Computed values

MACE-MPA-0 (machine-learned potential) run on Sr8Ag (I4/mmm) finished: elastic stiffness coefficient c44 = 12.23 GPa, Poisson's ratio (Hill) = 0.325
HISS run on F6Fr2NaTl (Fm-3m), neutral Tl-site vacancy (V_Tl), 40-atom supercell (remark: doubtful: the cell's symmetry or starting geometry may have kept it from a lower structure) finished: computed E_gap (HOMO-LUMO) = 0.068 eV, largest single-site spin moment (m_max) = 0.361 Bohr magnetons
r2SCAN+SOC run on BInP2(11-20) surface (P3m1), film thickness 7.2 Å (remark: doubtful: it includes the strain energy of another functional's geometry) finished: E_surf = -0.01 J/m^2
r²SCAN run on Hf2Te (C2/m) finished: ΔH_f = -0.56 eV/atom
r²SCAN run on cubic Rb2TiF6 (Fm-3m), neutral O interstitial, 36-atom cell, from the pure elements finished: E_f = 2.59 eV
r²SCAN run on Li6P2SeTe7 (Pm) finished: cell volume per atom = 29.2 Å³/atom
GGA-PBEsol run on CoSn, film with its surfaces parallel to the (10-10) planes, t ≈ 10 Å, outermost Sn atoms replaced with Si finished: work function = 4.88 eV
HSE12s run on F6NiRh (R-3) finished: largest single-site spin moment (m_max) = 1.831 Bohr magnetons
GGA-PBEsol run on HgNa2Se4Sn (I-4), Ag substituting for Hg (Ag_Hg), 1 out of 4 finished: substitution energy E_sub = 0.75 eV
r2SCAN+D3(BJ)-ATM+SOC run on AlBa3N3(0001) surface (P6_3/m), film thickness 11.1 Å finished: ionization potential = 2.82 eV
PET-OMAD-S (machine-learned potential) run on Nb3C2 (C2/m) finished: cell volume per atom = 12.7 Å³/atom
GGA-PBEsol run on CoCuAl3 (R3m), (11-20) surface, 6.8 Å film finished: E_surf = 1.35 J/m^2
LDA run on Cu4Ni7PdSn4 (Pmmm) finished: electronic density of states near the Fermi level (within about 0.4 eV) = 0.564 states/eV per atom
GGA-PBEsol run on Sc2ZnZr (P4/mmm) finished: ΔH_f = -0.20 eV/atom
HSE run on Fe4S3Sb4Se (P1) finished: computed band gap = 1.27 eV
r²SCAN run on AgAl2Ti (I-4m2), neutral Al-site vacancy (V_Al) (site 2 of 2), 36-atom supercell finished: mean outward relaxation of the nearest neighbours around the defect = -0.033 angstrom, largest host-atom relaxation distance = 0.083 angstrom
vdW-DF2 run on Al3NiPtRu (P4mm) finished: electronic density of states near the Fermi level (within about 0.4 eV) = 0.312 states/eV per atom
HSE run on NaCaP (F-43m) finished: computed smallest direct gap = 2.771 eV
LDA run on Al3In2PdY3(10-10) surface (P-62m), film thickness 6.2 Å finished: work function = 3.17 eV
r²SCAN run on V8Ir (I4/mmm), (110) surface, 6.3 Å film finished: mean nearest-neighbour distance = 2.538 angstrom, distance between the top and bottom atomic planes of the slab = 4.259 angstrom, minimum atomic pair distance r_min = 2.513 angstrom
SCAN run on AlIO6Ra (P312), neutral Al self-interstitial (Al_i), 27-atom supercell, referenced to the pure elements (remark: doubtful: it includes the strain energy of another functional's geometry) finished: E_f = 2.18 eV
HSE run on Al2Ga3In3P8 (Pm), Si substituting for Ga (Si_Ga) (site 1 of 3), 1 out of 6 (remark: doubtful) finished: M_tot per cell = 0.000 Bohr magnetons, largest single-site spin moment (m_max) = 0.000 Bohr magnetons
r²SCAN run on GeNi2SiTa2 (Pmc2_1), As substituting for Si (As_Si), 1 out of 4 finished: lattice parameter along the a axis = 3.702 angstrom, b-axis lattice constant = 7.113 angstrom, c-axis lattice parameter = 6.245 angstrom, average bond length at the dopant site (9 nearest neighbors) = 2.538 angstrom, ΔV_atom/V_atom = 0.652 %
r2SCAN+rVV10 run on tetrataenite (FeNi), (110) surface, film thickness 5.2 Å finished: net spin moment = 1.83 μB/atom
HSE run on MgS4Se4Zn7 (P1), neutral Se self-interstitial (Se_i), 32-atom supercell, referenced to the pure elements (remark: doubtful: it includes the strain energy of another functional's geometry) finished: E_f = 2.20 eV
LDA run on scheelite-type CaMoO4 (I41/a), P substituting for O, 1 in 16 finished: M_tot per cell = 1 Bohr magnetons, largest single-site spin moment (m_max) = 0.680 Bohr magnetons
r²SCAN run on Ca2Li4MgN6Si2 (C2/m), Pb substituting for Li (Pb_Li), 1 out of 12 finished: M_tot per cell = 1 Bohr magnetons, largest single-site spin moment (m_max) = 0.133 Bohr magnetons
HSE run on CaMg2AsSb (P3m1), (11-20) surface, 6.7 Å film finished: ionization potential = 4.83 eV
MS0 run on CoFeSb4 (P2/m) finished: electronic density of states near the Fermi level (within about 0.4 eV) = 0.216 states/eV per atom, spin polarization near E_F = -7.88 %, largest single-site spin moment (m_max) = 0.726 Bohr magnetons
GGA-PBEsol run on Ag5Al (Pmmn) finished: electronic density of states near the Fermi level (within about 0.4 eV) = 0.293 states/eV per atom
LDA run on CaCu2Mg2, film with its surfaces parallel to the (010) planes, about 9 Å thick, orientation given in the ordered crystal's axes, with indium in place of the outermost magnesium (remark: doubtful) finished: electronic density of states near the Fermi level (within about 0.2 eV) = 0.745 states/eV per atom
MACE-MPA-0 (machine-learned potential) run on MnTaTi2 (P4/mmm) finished: G_Hill = 34.47 GPa, polycrystalline Young's modulus (Hill) = 97.11 GPa, elastic stiffness coefficient c11 = 264.0 GPa, elastic stiffness coefficient c12 = 120.8 GPa, elastic stiffness coefficient c13 = 147.1 GPa, elastic stiffness coefficient c33 = 231.5 GPa